{"formula": "CsAsBrF3", "sg": "P-1, triclinic", "xc": "r2SCAN shifted to the HSE06 gap", "n(0)": 1.68, "high-frequency dielectric constant": 2.84, "n(589 nm)": 1.72, "long-wavelength birefringence": 0.146, "double refraction for 589 nm light": 0.169, "V-number": 28}
{"formula": "Fr4HfTe4", "sg": "I-42m, tetragonal", "xc": "r2SCAN+rVV10 shifted to the HSE06 gap", "n(0)": 2.10, "high-frequency dielectric constant": 4.43, "n(589 nm)": 2.26, "long-wavelength birefringence": 0.015, "double refraction for 589 nm light": 0.015, "V-number": 8.0}
{"formula": "Rb2TlCrF6", "sg": "Fm-3m, cubic", "xc": "r2SCAN+U shifted to the HSE06 gap", "n(0)": 1.59, "high-frequency dielectric constant": 2.51, "n(589 nm)": 1.61, "V-number": 42, "photon energy at which the direct absorption coefficient reaches 1 μm⁻¹ [eV]": 6.09, "computed absorption onset relative to the band gap [eV]": 0.50}
{"formula": "Sr3CoN3", "sg": "P63/m", "xc": "r2SCAN shifted to the HSE06 gap", "n(0)": 2.75, "high-frequency dielectric constant": 7.57, "n(589 nm)": 2.83, "long-wavelength birefringence": 0.866, "double refraction for 589 nm light": 1.351, "photon energy at which the direct absorption coefficient reaches 1 μm⁻¹ [eV]": 1.19}
{"formula": "SrTcF6", "sg": "R-3m", "xc": "r2SCAN shifted to the HSE06 gap", "n(0)": 1.61, "high-frequency dielectric constant": 2.58, "n(589 nm)": 1.62, "long-wavelength birefringence": 0.047, "double refraction for 589 nm light": 0.049, "V-number": 59}
{"formula": "CaBiVO5", "sg": "Pbca, orthorhombic", "xc": "r2SCAN shifted to the HSE06 gap", "n(0)": 2.07, "high-frequency dielectric constant": 4.27, "n(589 nm)": 2.13, "long-wavelength birefringence": 0.014, "double refraction for 589 nm light": 0.017, "V-number": 24}
{"formula": "Ba2SnSe3F2", "sg": "Pnma, orthorhombic", "xc": "r2SCAN+rVV10 shifted to the HSE06 gap", "n(0)": 2.25, "high-frequency dielectric constant": 5.05, "n(589 nm)": 2.39, "long-wavelength birefringence": 0.124, "double refraction for 589 nm light": 0.146, "V-number": 9.5}
{"formula": "AgBiGe2Se6", "sg": "C2/c, monoclinic", "xc": "r2SCAN+rVV10 shifted to the HSE06 gap", "n(0)": 3.25, "high-frequency dielectric constant": 10.6, "n(589 nm)": 3.87, "long-wavelength birefringence": 0.245, "double refraction for 589 nm light": 0.402, "photon energy at which the direct absorption coefficient reaches 1 μm⁻¹ [eV]": 1.53}